{"compound": "gaseous RuF3Cl", "system": "name: chlorotrifluororuthenium", "method": "CCSD(T)//ωB97X-D3(BJ)", "remark": "not checked against measurements; a ground state's spin is unsure; an electronic state is unsure", "vertical IE [eV]": 12.02}
{"compound": "gaseous TaCl3(OiPr)", "system": "name: trichloro(isopropoxo)tantalum", "method": "r2SCAN-D4//ωB97X-D3(BJ)", "remark": "not checked against measurements", "vertical IE [eV]": 6.95, "adiabatic ionization energy [eV]": 6.14, "EA_vert [eV]": 0.67, "AEA [eV]": 1.36, "VDE (anion) [eV]": 2.16}
{"compound": "gaseous InHEt", "system": "name: ethylhydridoindium", "method": "PBE0-D3(BJ)//ωB97X-D3(BJ)", "remark": "not checked against measurements", "vertical IE [eV]": 7.04, "adiabatic ionization energy [eV]": 6.12, "EA_vert [eV]": 0.79, "AEA [eV]": 1.22, "VDE (anion) [eV]": 1.46}
{"compound": "gaseous TaF2Cl3", "system": "name: trichlorodifluorotantalum", "method": "B2GP-PLYP-D3(BJ)//ωB97X-D3(BJ)", "remark": "not checked against measurements", "vertical IE [eV]": 12.41, "adiabatic ionization energy [eV]": 10.70, "EA_vert [eV]": 1.42, "AEA [eV]": 2.23, "VDE (anion) [eV]": 2.67}